crystal & symmetry & system & method & remark & result \\
\hline
LuB2C2 & P4/mbm & +4.5% shear strain between [110] and [001] & DFT-r2SCAN & - & density of states within about 0.2 eV of the Fermi level 0.159 states/eV per atom; energy relative to the unstrained cell 5.153 meV/atom; shear stress 3.890 GPa \\
CoIr3 & Pm-3m & - & DFT-PBEsol & - & density of states within about 0.2 eV of the Fermi level 1.407 states/eV per atom; mean Fermi velocity 4.040 10⁵ m/s; shear modulus (Hill average) 210.9 GPa; Young's modulus (Hill average) 529.7 GPa; elastic constant C11 579.1 GPa; elastic constant C12 251.8 GPa \\
TaIr3Ga2 & P4/mmm & at 5 GPa & r2SCAN-L & - & density of states within about 0.2 eV of the Fermi level 0.279 states/eV per atom \\
IrB2 & Pmmn & - & optB88-vdW & - & density of states within about 0.2 eV of the Fermi level 0.274 states/eV per atom \\
V5Pd & P4/mmm & - & DFT (LDA) & - & density of states within about 0.2 eV of the Fermi level 1.150 states/eV per atom \\
Sn4GeSi3 & P3m1 & - & WC & - & density of states within about 0.2 eV of the Fermi level 0.263 states/eV per atom \\
Co2BiCu2In & P3m1 & - & DFT-r2SCAN & - & density of states within about 0.2 eV of the Fermi level 0.529 states/eV per atom; spin polarisation near the Fermi level -35.96 %; largest spin moment on one atom 1.594 μB \\
Mg6Co2Ag & P-3m1 & - & HSE12s & - & density of states within about 0.2 eV of the Fermi level 0.267 states/eV per atom; spin polarisation near the Fermi level -9.96 %; largest spin moment on one atom 2.032 μB \\
WRu & Pmma & - & BLYP & - & density of states within about 0.2 eV of the Fermi level 1.123 states/eV per atom; mean Fermi velocity 3.701 10⁵ m/s \\
CdHgZnTe3 & I4mm & at 1 GPa & DFT-HSE06 & - & density of states within about 0.2 eV of the Fermi level 0.307 states/eV per atom \\
Y6Sc2O & Fm-3m & - & DFT-PBEsol & - & density of states within about 0.2 eV of the Fermi level 1.240 states/eV per atom; shear modulus (Hill average) 20.79 GPa; Young's modulus (Hill average) 55.27 GPa; elastic constant C11 65.77 GPa; elastic constant C12 48.01 GPa; elastic constant C44 36.30 GPa \\
YHfIr2 & P4/mmm & - & revTPSS & - & density of states within about 0.2 eV of the Fermi level 0.674 states/eV per atom; mean Fermi velocity 4.022 10⁵ m/s \\
HfTa2Fe3 & P4/mmm & - & DFT-r2SCAN & - & density of states within about 0.2 eV of the Fermi level 0.593 states/eV per atom; spin polarisation near the Fermi level 53.67 %; largest spin moment on one atom 1.493 μB; orbital moment of the most magnetic element 0.020 μB \\
Bi4As3Se & Pm & - & OFR2 & - & density of states within about 0.2 eV of the Fermi level 0.395 states/eV per atom \\
Zr2Nb2Ge3 & C2/m & +2.25% biaxial strain in the (001) plane & BEEF-vdW & - & density of states within about 0.2 eV of the Fermi level 0.463 states/eV per atom \\
Y2Ni4AlSi3 & P-4m2 & -1.6% biaxial strain in the (001) plane & BEEF-vdW & doubtful & density of states within about 0.2 eV of the Fermi level 0.565 states/eV per atom \\
As2Sb2Se3Te3 & Pm & - & r2SCAN+rVV10 & - & density of states within about 0.2 eV of the Fermi level 0.120 states/eV per atom \\
Zr5N4 & I4/m & - & SCAN+rVV10 & - & density of states within about 0.2 eV of the Fermi level 0.457 states/eV per atom \\
TaV3Ni4 & Pmm2 & on the lattice of TaV3Pd4 & MS0 & - & density of states within about 0.2 eV of the Fermi level 0.804 states/eV per atom \\
SnGe5Si2 & Pmm2 & - & GFN1-xTB (tight binding) & - & density of states within about 0.2 eV of the Fermi level 0.028 states/eV per atom \\
CaIrAl4Si2 & P4/mmm & +3.6% shear strain between [100] and [001] & DFT (LDA) & - & density of states within about 0.2 eV of the Fermi level 0.205 states/eV per atom \\
Ca2LaPt2PdPb3 & Amm2 & - & vdW-DF-cx & - & density of states within about 0.2 eV of the Fermi level 0.553 states/eV per atom \\
CoNiP & P4/nmm & - & OFR2 & doubtful: the average over energy may be far from the value at the Fermi level itself, and can even change the other way & density of states within about 0.2 eV of the Fermi level 0.195 states/eV per atom \\
Zr2MoC2 & P-6m2 & - & DFT (LDA) & - & density of states within about 0.2 eV of the Fermi level 0.389 states/eV per atom \\
bcc Bi & - & - & DFT (LDA) & - & density of states within about 0.2 eV of the Fermi level 0.632 states/eV per atom; mean Fermi velocity 13.88 10⁵ m/s \\
Y2IrCu3 & R-3m & - & DFT-r2SCAN & - & density of states within about 0.2 eV of the Fermi level 0.573 states/eV per atom \\
HfH2Te2 & C2/m & - & rev-vdW-DF2 & - & density of states within about 0.2 eV of the Fermi level 0.178 states/eV per atom \\
Co3Pt2Pd2Ni & P-4m2 & - & v2-sregTM & - & density of states within about 0.2 eV of the Fermi level 1.011 states/eV per atom; spin polarisation near the Fermi level -64.16 %; largest spin moment on one atom 2.070 μB \\
Al2HfVN4 & R3m & - & AM05 & - & density of states within about 0.2 eV of the Fermi level 0.217 states/eV per atom \\
L12 TiAl3 & - & +0.75% biaxial strain in the (001) plane & MN15-L & - & density of states within about 0.2 eV of the Fermi level 0.544 states/eV per atom; mean Fermi velocity 5.460 10⁵ m/s \\
anti-CdCl2-type Y2C & - & - & DFT-HSE06 & - & density of states within about 0.2 eV of the Fermi level 0.463 states/eV per atom; mean Fermi velocity 3.972 10⁵ m/s \\
TaNi3 & Pm-3m & - & WC & - & density of states within about 0.2 eV of the Fermi level 1.973 states/eV per atom; mean Fermi velocity 1.394 10⁵ m/s \\